Task: estimate the r²SCAN result for LaEuHf3N5 [R3m].
Answer: V/N 13.5 Å^3/atom

Task: estimate the r2SCAN+rVV10 result for MnLiSb [P4/nmm].
Answer: maximum local moment m_max 4.21 Bohr magnetons, magnetization 0.00 T and lowest energy among non-FM spin configurations, referenced to FM -305.4 meV per magnetic atom

Q: What does HSE give for KRb2BF6 [Fm-3m]?
A: The ΔHf is -2.67 eV per atom.

Task: estimate the r2SCAN with spin-orbit coupling result for TlK4Cs2P3 [P1].
Answer: VB-edge spin splitting Δv from r2SCAN 10 meV, CB-edge spin splitting Δc from r2SCAN 1 meV, Rashba coupling strength αR at the bottom of the conduction band in r2SCAN 0.15 eV Å, uniaxial spin fraction at the CB edge (r2SCAN) 57 % and r²SCAN-calculated overall uniaxial share of spin polarisation at the conduction band edge 57 %